When Ga$_{2}$InBSb$_{4}$ (space group Pm) (+1% (001) biaxial strain) is calculated with r2SCAN meta-GGA (remark: doubtful: the average over energy may be far from the value at the Fermi level itself, and can even change the other way), the density of states within about 0.2 eV of the Fermi level is 0.044 states/eV per atom.

When AgPtSr$_{6}$ (space group Amm2) is calculated with r2SCAN meta-GGA, the density is 4.232 g/cm³, the mean distance to the nearest neighbour is 3.217 Å, the lattice constant a is 10.44 Å, the lattice constant b is 4.348 Å, the lattice constant c is 14.32 Å and the mean distance from the Sr site to its first shell of neighbours is 3.274 Å.